* SiC in F-43m, interstitial C at the Si core of the Lomer edge dislocation, Burgers vector 1/2⟨110⟩, line along ⟨110⟩, glide plane (001), core structure: 5/7 ring, one defect per 12.3 Å of line: dielectric-dependent r2SCAN hybrid on r2SCAN geometries (remark: the same calculation in r2SCAN missed its lab check in Si; the crystal between the cell's cores is strongly sheared) segregation energy to the dislocation for charge state +1, sign chosen so that positive means attraction 4.06 eV
* AlN in P63mc, Cr on Al's site at the threading edge (a-type) dislocation, Burgers vector 1/3⟨11-20⟩, line along [0001], glide plane (1-100), core structure: 4 ring, one defect per 10.0 Å of line: HSE06 on r2SCAN geometries (remark: the same calculation in r2SCAN missed its lab check in Si; the clean core has a lower form, which was corrected for) binding energy to the dislocation (positive = attractive) at a Fermi level 0.5 eV above the VBM 0.69 eV, binding energy to the dislocation (positive = attractive) at a Fermi level 3.72 eV above the VBM 2.57 eV